Calculated properties

β-Si3N4(0001) with 6.0 NH2 and 6.0 NH per nm², surface N atom (bonded to H and Si, and to Si of the adsorbate; 0.1 Å below the adsorbate-free surface's top heavy atom) beside the adsorbed product of the step N-H* + N-SiH(NMe2)2* → (N)2SiH(NMe2)* + HNMe2 (earlier: SiH(NMe2)3 binds at N-H and loses NMe2 as HNMe2), coverage 0.67 per nm²
functional: r2SCAN on r2SCAN+rVV10 geometries
remark: the product may have lower forms
Bader charge on N in the ground state: -1.99 e
Bader charge of N with the core hole (hole charge included): -1.58 e

AlN(10-10) slab with each top Al terminated by a single NH2 and each top N by a single H, N atom (in C6H18HfN3; bonded to 2 C and Hf; one of 3 alike) of the adsorbed product of the step N-H* + Hf(NMe2)4 → N-Hf(NMe2)3* + HNMe2, adsorption density 1.08 nm⁻²
functional: r2SCAN on r2SCAN+rVV10 geometries
remark: the product may have lower forms
Bader charge on N in the ground state: -1.31 e
Bader charge of N with the core hole (hole charge included): -1.20 e
adsorbate Bader electron gain in the core-hole state (overstates charge transfer): 0.15
range of initial-state N 1s core-level shifts among like atoms (max − min): 0.33 eV

alpha-GaN, nearest-neighbor P_N–Ga_i pair, charge +3, atom: N with 5 Ga at 1.98 to 2.11 Å, 2.0 Å from the defect
functional: r²SCAN
ground-state Bader charge of N: -1.63 e
defect-induced change in the Bader charge on nitrogen: -0.02 e

α-cristobalite SiO2(101) surface with 4.9 single silanol groups per nm², N atom (in Cl2H3HfN2; bonded to 2 H, N and Hf) of the adsorbed product of the step O-HfCl3* + N2H4 → O-HfCl2(NHNH2)* + HCl (earlier: HfCl4 binds at O-H and loses Cl as HCl), adsorption density 0.61 nm⁻²
functional: r2SCAN on r2SCAN+rVV10 geometries
remark: the product may have lower forms
Bader charge on N in the ground state: -0.91 e
Bader charge of N with the core hole (hole charge included): -0.99 e
adsorbate Bader electron gain in the core-hole state (overstates charge transfer): 0.15

uncovered (111) face of CoSi2 with a terminal silicon–cobalt–silicon trilayer, N atom (bonded to O and Co, and to Si and Co of the surface) of intact adsorbed Co(CO)3(NO), adsorption density 0.91 nm⁻²
functional: r2SCAN on r2SCAN+rVV10 geometries
remark: at best metastable, as a reacted form is lower
Bader charge on N in the ground state: -0.83 e
Bader charge of N with the core hole (hole charge included): -0.83 e
adsorbate Bader electron gain in the core-hole state (overstates charge transfer): 0.81

pristine TiN(100), surface N atom (bonded to 5 Ti, and to Si of the adsorbate; level with the adsorbate-free surface's top heavy atom) beside intact adsorbed SiH3(NiPr2), adsorption density 0.86 nm⁻²
functional: r2SCAN on r2SCAN+rVV10 geometries
Bader charge on N in the ground state: -2.03 e
Bader charge of N with the core hole (hole charge included): -1.64 e

clean (-111) face of ZrO2 in the monoclinic phase, N atom (bonded to 2 C, and to Zr of the surface) of intact adsorbed pyridine, adsorption density 0.75 nm⁻²
functional: r2SCAN on r2SCAN+rVV10 geometries
Bader charge on N in the ground state: -1.37 e
Bader charge of N with the core hole (hole charge included): -1.22 e
adsorbate Bader electron gain in the core-hole state (overstates charge transfer): 0.17

hexagonal BN, Mg_B, at the measured lattice, charge -1, atom: N with 3 B at 1.47 Å and 1 Mg at 2.23 Å, 2.2 Å from the defect
functional: r²SCAN
ground-state Bader charge of N: -2.27 e
defect-induced change in the Bader charge on nitrogen: -0.05 e

adsorbate-free Cu (111) facet, N atom (in C6H15InN; bonded to 3 C, and to Cu of the surface) of reacted (3-dimethylaminopropyl)dimethylindium (split into C6H15InN (on Cu) and CH3 (on Cu)), adsorption density 1.14 nm⁻²
functional: r2SCAN on r2SCAN+rVV10 geometries
remark: other products may be lower
Bader charge on N in the ground state: -1.08 e
Bader charge of N with the core hole (hole charge included): -1.12 e
adsorbate Bader electron gain in the core-hole state (overstates charge transfer): 0.52

baddeleyite-type HfO2, nearest-neighbor C_O–N_O pair, charge +1, on the O site with 3 Hf at 2.04 to 2.14 Å, atom: N with 1 C at 1.30 Å and 3 Hf at 2.12 to 2.65 Å, part of the defect
functional: r²SCAN
ground-state Bader charge of N: -1.53 e

adsorbate-free Ru (0001) facet, N atom (in C8H20N2Si; bonded to H, C and Si, and to Ru of the surface) of reacted SiH2(NHtBu)2 (split into C8H21N2Si (on Ru) and H (on Ru)), adsorption density 0.63 nm⁻²
functional: r2SCAN on r2SCAN+rVV10 geometries
remark: other products may be lower
Bader charge on N in the ground state: -1.44 e
Bader charge of N with the core hole (hole charge included): -1.35 e
adsorbate Bader electron gain in the core-hole state (overstates charge transfer): 0.70

Si2N2O (Cmc2_1), nearest-neighbor B_Si–F_O pair, in the q = 0 charge state
functional: r²SCAN
net atomic charge from Bader analysis for one N atom 3.2 Å from the center of the defect: -2.31 e
net atomic charge from Bader analysis for one Si atom 3.3 Å from the center of the defect: 3.12 e
net atomic charge from Bader analysis for one N atom 3.4 Å from the center of the defect: -2.31 e
net atomic charge from Bader analysis for one Si atom 3.4 Å from the center of the defect: 3.12 e
N Bader charge averaged over 2 atoms located 3.5 Å from the center of the defect: -2.31 e
N Bader charge averaged over 2 atoms located 3.8 Å from the center of the defect: -2.31 e